First-principles data

formula; symmetry; system; theory; remark; result
La₆AgIn₃Se₁₄; P3; temperature: 300; DFT-r2SCAN; -; lattice thermal conductivity along the c axis at room temperature (BTE, r2SCAN) 0.61 W/m-K
InGa; P4/mmm; -; DFT-PBEsol; -; net magnetization 0.00 μB/atom
Cu₇Ni₂Te₁₂; P3̄1m; -; r2SCAN+rVV10; -; bulk modulus 41 GPa
NaZnSb (sodium zinc antimonide); Pnma; -; DFT-HSE06; -; HSE06 BTE lattice thermal conductivity κL in the best-conducting direction at room temperature 1.77 W/m-K
KTlTe; Pnma; -; r2SCAN+rVV10; -; "D_calc 5.70 g/cm^3; decomposition energy ΔEd (compound minus competing phases) -6 meV per atom; atomisation energy per atom 2.71 eV per atom"
Li₁₂Ca₂La₂Te₃; R3̄m; (101̄7) slab; DFT-r2SCAN; -; surface energy per unit area 0.46 J m⁻²
Ba2Pd; I41/amd; -; DFT-PBEsol; -; formation energy per atom -0.38 eV per atom
Al₂SiO₅; Cmc2₁; -; DFT-r2SCAN; without LO-TO splitting; highest phonon wavenumber at q = 0 (without LO–TO splitting) 1170 cm⁻¹